Computed values

With DFT (r2SCAN), we obtain for thenardite-type Cd$_{2}$SiO$_{4}$ a frequency of the lowest Γ-point optical mode (negative values denote imaginary frequencies) of 72.32 1/cm, a Tr(κ$_{L}$)/3 at 300 K of 3.824 W/(m K) and an average κ$_{L}$ at 300 K (isotopically pure) of 3.850 W/(m K).